{"compound": "TiCoCuAl", "space_group": "P4mm", "method": "GGA-PBEsol", "formation energy [eV/atom]": -0.4}
{"compound": "Ba2SrTi3O9", "space_group": "Cmmm", "method": "r²SCAN", "mean electron effective mass [m_e]": 0.63}